First-principles data

Q: What does GFN1-xTB (tight binding) give for Bi5SbTe6 (space group P3m1)?
A: The average volume per atom is 30.3 A^3/atom.